Calculated properties

Task: estimate the PET-OMAD-S+D3(BJ) (machine-learned potential) result for a neutral missing Se atom (V_{Se}) (site 3 of 4) in Sn4HfS6Se4 (space group P3m1) (vs. pure elements, 45 atoms/cell).
Answer: defect formation energy 1.52 eV